interstitial hydrogen in low-density amorphous InGaZnO$_4$ (5.24 g/cm³) (N = 168 atoms, sample 4) was studied in r²SCAN + transition-state theory (remark: a learned potential made the glass; the activation energy is too high, to judge by measurements), where its E$_a$ of defect diffusion in charge state +1, 100–400 °C equals 1.17 eV and its log10 D$_0$ (cm²/s), q = +1, 100–400 °C equals -2.5.